First-principles data

With TM, we obtain for the (100) face of MgAg2Cu (I4/mmm) (4.0 Å film) (remark: doubtful) a DOS near EF (about ±0.2 eV) of 0.458 states/eV per atom. Calculations on the (110) face of Zr2InAl (P4/mmm) (6.5 Å film) with TASK yield a DOS near EF (about ±0.2 eV) of 0.741 states/eV per atom. With DFT-HSE06, we obtain for the (001) face of LaPtGa2 (Cmcm) (8.6 Å film) a DOS near EF (about ±0.2 eV) of 0.746 states/eV per atom. With r2SCAN+D3(BJ)-ATM, we obtain for the (100) face of ZrTiZnGa (I-4m2) (6.2 Å film) a DOS near EF (about ±0.2 eV) of 0.993 states/eV per atom. Calculations on the (100) face of VMo (P4/nmm) (12.2 Å film) with DFT-r2SCAN (remark: doubtful: the cells may differ in a second way, such as a distortion that only some of them made, so their differences needn't come from the stated change) yield a DOS near EF (about ±0.2 eV) of 0.894 states/eV per atom. Calculations on the (010) surface of Ti3MoSi4 (Cmc21) (9.9 Å film) with DFT-r2SCAN yield a DOS near EF (about ±0.2 eV) of 0.679 states/eV per atom. Calculations on a thin film exposing the (010) face of VHf3NbC5 (about 9 Å thick (on the ordered crystal's own axes)) with DFT-r2SCAN yield a DOS near EF (about ±0.2 eV) of 0.201 states/eV per atom. Calculations on the (101) face of VRuAg2 (P4/nmm) (8.6 Å film) with DFT-PBEsol yield a DOS near EF (about ±0.2 eV) of 0.493 states/eV per atom. Calculations on the (10-10) face of CrIr5 (P-62m) (16.2 Å film) with r2SCAN-L yield a DOS near EF (about ±0.2 eV) of 1.131 states/eV per atom. With r2SCAN+SOC, we obtain for the (001) face of alpha-Np (8.3 Å film) a DOS near EF (about ±0.2 eV) of 2.913 states/eV per atom. Calculations on the (100) surface of CaMg2Zn9 (C2/m) (12.7 Å film) with DFT-HSE06 yield a DOS near EF (about ±0.2 eV) of 0.262 states/eV per atom. With DFT-r2SCAN, we obtain for Mg8Ga (I4/mmm) a DOS near EF (about ±0.2 eV) of 0.353 states/eV per atom. With WC, we obtain for the (100) face of CaZn3Ga (I4mm) (8.3 Å film) a DOS near EF (about ±0.2 eV) of 0.398 states/eV per atom. Calculations on the (010) surface of NbW3Mo6 (P21/m) (8.9 Å film) with HSEsol yield a DOS near EF (about ±0.2 eV) of 0.588 states/eV per atom. With DFT-r2SCAN, we obtain for the (111) surface of L12 TiAl3 (Pm-3m) (9.1 Å film) a DOS near EF (about ±0.2 eV) of 0.369 states/eV per atom. With DFT-r2SCAN, we obtain for the (100) face of Y8Ti (I4/mmm) (10.4 Å film) a DOS near EF (about ±0.2 eV) of 1.774 states/eV per atom. Calculations on MgTaRu2 (Fm-3m) with DFT-PBEsol yield a DOS near EF (about ±0.2 eV) of 0.742 states/eV per atom and a Fermi velocity averaged over the Fermi surface of 4.131 10⁵ m/s. Calculations on a (110) film of Sr2PdAg (about 13 Å thick, with Li for the outermost Ag) with DFT-HSE06 (remark: doubtful) yield a DOS near EF (about ±0.2 eV) of 0.464 states/eV per atom. With DFT (LDA), we obtain for the (010) face of MnNi5 (Cmmm) (15.7 Å film) a DOS near EF (about ±0.2 eV) of 1.545 states/eV per atom, a DOS spin polarization near EF of -4.74 % and a max. atomic spin moment ms of 2.794 μB. Calculations on the (110) face of Sc5ZrAu4 (P4/mmm) (9.3 Å film) with DFT-HSE06 yield a DOS near EF (about ±0.2 eV) of 0.670 states/eV per atom. With DFT (LDA), we obtain for the (001) face of CaSn2Bi2 (Cmcm) (9.2 Å film) a DOS near EF (about ±0.2 eV) of 0.473 states/eV per atom. Calculations on the (110) surface of Y3Au2Ga (P4/mmm) (7.5 Å film) with HISS yield a DOS near EF (about ±0.2 eV) of 0.714 states/eV per atom. Calculations on the (100) face of YZn2Ga2 (I4/mmm) (12.1 Å film) with r2SCAN+D3(BJ)-ATM yield a DOS near EF (about ±0.2 eV) of 0.343 states/eV per atom. Calculations on a thin film exposing the (100) face of Ba2PtPd (about 11 Å thick (on the ordered crystal's own axes), with Ni for the outermost Pd) with DFT-PBEsol yield a DOS near EF (about ±0.2 eV) of 0.480 states/eV per atom. With MS-PBEl, we obtain for a sheet of NbMoS4 (Pmmn) (1 layer) a DOS near EF (about ±0.2 eV) of 0.434 states/eV per atom. With DFT-HSE06, we obtain for a thin film exposing the (110) face of Ti2TaMo3 (about 9 Å thick, with Nb for the outermost Ti) a DOS near EF (about ±0.2 eV) of 0.583 states/eV per atom. Calculations on TiAl8 (I4/mmm) with DFT (LDA) yield a DOS near EF (about ±0.2 eV) of 0.553 states/eV per atom. With DFT-r2SCAN, we obtain for the (110) face of Ta2Mo3 (P4/mmm) (4.5 Å film) (remark: doubtful) a DOS near EF (about ±0.2 eV) of 1.303 states/eV per atom. Calculations on the (100) face of Sr2In3Bi2 (C2/m) (11.2 Å film) with DFT (LDA) yield a DOS near EF (about ±0.2 eV) of 0.491 states/eV per atom. With DFT-HSE06, we obtain for the (10-10) face of LaCuIn (P-62m) (19.3 Å film) a DOS near EF (about ±0.2 eV) of 0.597 states/eV per atom. Calculations on the (100) face of Sc5GeTe5 (C2/m) (18.1 Å film) with SG4 yield a DOS near EF (about ±0.2 eV) of 0.401 states/eV per atom. Calculations on HfZrSi2 (P4/mmm) with DFT-r2SCAN yield a DOS near EF (about ±0.2 eV) of 0.218 states/eV per atom and a Fermi velocity averaged over the Fermi surface of 4.144 10⁵ m/s.